Simulation summary

Within transition-state theory on HSE06-D3(BJ)//r2SCAN+rVV10, the reaction H2(g) + Cl* → H* + HCl(g) (exchange with a surface group; the two bonds swap partners) at a surface Si atom on chlorine-passivated silicon (110) surface (1.25 nm² supercell) (remark: not checked against measurements; a higher saddle may lie on the way; includes the strain of a crowded layer) is found to have a log10 of the rate of crossing the barrier in s⁻¹ (from the gas at 1 Torr, per free site, 400 °C) of -10.6, a log10 of the rate of crossing the barrier in s⁻¹ (from the gas at 1 Torr, per free site, 600 °C) of -7.2, a log10 of the rate of crossing the barrier in s⁻¹ (from the gas at 1 Torr, per free site, 800 °C) of -5.1 and a log10 of the rate of crossing the barrier in s⁻¹ (from the gas at 1 Torr, per free site, 1000 °C) of -3.6.
The etch step (*O)2SiF(OH) + HCl(g) → (*O)2SiClF + H2O(g) (HCl replacing OH) on amorphous SiO2 with 4.1 OH per nm² (at a site where one Si atom starts bonded to F at 1.59, O at 1.59, O at 1.61, O at 1.63 Å, 1.45 nm² cell) was studied in transition-state theory on ωB97M-V//r2SCAN+rVV10 with a CCSD(T) cluster correction (remark: r2SCAN+rVV10 missed its lab check on barriers; one patch of a glass that a learned potential made; one site of one small amorphous model; the reference surface relaxed to a lower form; the surface is metastable, as it has a lower form), where its log10 of the rate of crossing the barrier in s⁻¹ (from the gas at 1 Torr, per free site, 25 °C) equals -10.1, its log10 of the rate of crossing the barrier in s⁻¹ (from the gas at 1 Torr, per free site, 250 °C) equals -4.9, its log10 of the rate of crossing the barrier in s⁻¹ (from the gas at 1 Torr, per free site, 600 °C) equals -2.1, its log10 of the rate constant of crossing the barrier in s⁻¹ (from the adsorbed state, 25 °C) equals -5.0, its log10 of the rate constant of crossing the barrier in s⁻¹ (from the adsorbed state, 250 °C) equals 2.0 and its log10 of the rate constant of crossing the barrier in s⁻¹ (from the adsorbed state, 600 °C) equals 5.7.